Computed values

formula, symmetry, theory, mean bond length at the In site for 5-fold coordination [Å]
BaSrGa6AlIn, #44, r2SCAN, 2.775